First-principles data

At the transition-state theory on optB88-vdW//r2SCAN+rVV10 level, triisobutylaluminium adsorbed on a full inhibitor layer of butanethiol (bound by BuSH → C4H9S* + ½ H2; 6.1 per nm²), less one molecule per cell, on clean W(110) (at a gas pressure of 10 Pa, in a 1.48 nm² simulation cell) (remark: not checked against measurements; the reference layer relaxed to a lower form; with estimated vibrations) shows a common logarithm of the fraction of sites occupied by the intact molecule at equilibrium at 250 °C, disregarding reactions of -6.5.
According to r2SCAN+rVV10, the reaction [C6H5N]H* + Hf(NMe2)4 → [C6H5N]Hf(NMe2)3* + HNMe2 (Hf(NMe2)4 = tetrakis(dimethylamido)hafnium) at a full inhibitor layer of aniline (bound by aniline → C6H6N* + H*; 1.7 per nm²), less one molecule per cell, on amorphous HfO$_2$ with no terminating surface groups (cell footprint 1.19 nm²) (remark: one patch of a glass that a learned potential made; the reference layer relaxed to a lower form) has a q$_B$(reacting H, TS) from Bader charge analysis of 0.47 e and a q$_B$(reacting Hf, TS) from Bader charge analysis of 2.55 e.
According to r2SCAN+rVV10, the reaction O-H* + Hf(NMe2)4 → O-Hf(NMe2)3* + HNMe2 (Hf(NMe2)4 = tetrakis(dimethylamido)hafnium) at a full inhibitor layer of 3-hexyne (bound by hexyne + H* → C6H11*; 3.1 per nm²), less one molecule per cell, on O-covered TiN(111) (1 ML O in the sites the next N layer would occupy), 1/3 of the O carrying H (cell footprint 1.62 nm²) (remark: not checked against measurements; from a constrained structure, not a true saddle) has a transition-state energy relative to the separated reactants of 0.65 eV and an E$_{TS}$ − E$_{IS}$, with the adsorbed state as initial state (IS) of 1.26 eV.
According to HSE06-D3(BJ)//r2SCAN+rVV10, the reaction O-H* + Ru(tmm)(CO)3 → O-Ru(CO)3(tmm·H)* (Ru(tmm)(CO)3 = tricarbonyl(trimethylenemethane)ruthenium) at a full inhibitor layer of (dimethylamino)trimethylsilane (bound by SiMe3(NMe2) + H* → SiC3H9* + C2H7N; 2.5 per nm²), less one molecule per cell, on α-cristobalite SiO$_2$(101) surface with a single-silanol density of 4.9 nm⁻² (cell footprint 1.63 nm²) (remark: not checked against measurements) has a transition-state energy relative to the separated reactants of 0.54 eV, an E$_{TS}$ − E$_{IS}$, with the adsorbed state as initial state (IS) of 1.31 eV, an increase in TS energy caused by the inhibitor, relative to the uninhibited surface, each at its best site of -0.03 eV and an energy of the adsorbed products relative to the separated reactants of -0.53 eV.
According to optB88-vdW//r2SCAN+rVV10, H2 adsorbed on a full inhibitor layer of pivalic acid (bound by tBuCOOH → C5H9O2* + ½ H2; 3.8 per nm²) on clean Ru(0001) (cell footprint 1.57 nm²) (remark: r2SCAN+rVV10 missed its lab check on layers' densities and losses; a bond of the adsorbed molecule is much longer than in the gas) has a molecular ΔE$_{ads}$ (negative for binding) of -0.41 eV.
According to transition-state theory on rev-vdW-DF2//r2SCAN+rVV10, the reaction [C4H9S]* + MoCl5 → Cl* + [C4H9S]MoCl4 at a full inhibitor layer of butanethiol (bound by BuSH → C4H9S* + ½ H2; 5.9 per nm²) on clean Cu(100) (at a gas pressure of 10 Pa, in a 1.01 nm² simulation cell) (remark: not checked against measurements; a lower path may exist; an inhibitor lifts off the surface, over an unknown barrier; each molecule is taken to wait as the bound ion; from a constrained structure, not a true saddle; includes a rearrangement of the surface; other bonds change too; the adsorbed precursor is ionized, so this holds only at about one per cell; the top may be a constrained point on the way into the layer; with estimated vibrations) has a log10(r$_{net}$ / s⁻¹) per site at 250 °C, competing reactions neglected of -10.6, a log10(r$_{net}$ / s⁻¹) per site at 400 °C, competing reactions neglected of -8.4 and a log10(r$_{net}$ / s⁻¹) per site at 550 °C, competing reactions neglected of -7.0.